Computed values

Calculations on a (010) film of Cu2SiS3 (about 11 Å thick (on the ordered crystal's own axes), with Se for the outermost S) with HSEsol yield an electron affinity of 4.1 eV.
With r2SCAN+D3(BJ), we obtain for a 2D form of GaInSe2 (space group P3m1) (2L) an electron affinity of 4.4 eV.